{"compound": "hexagonal GaN (gallium nitride)", "space_group": "P63mc", "system": "Ga-site Ca at a full basal ⟨a⟩ screw dislocation, Burgers vector 1/3⟨11-20⟩, line along ⟨11-20⟩, core structure: shuffle set, in the middle of a six-membered ring, one defect per 12.7 Å of line", "method": "r2SCAN", "Ca nearest-neighbour distance at the dislocation core (q = -1) [Å]": 2.27, "Löwdin charge on Ca at the dislocation core in charge state -1 [e]": 1.84, "distance of the lowest-energy site from the dislocation core centre, charge state -1 [Å]": 1.2, "excess Voronoi volume, in the undecorated dislocation core, of the lowest-energy site for defect charge -1 [%]": 2.1}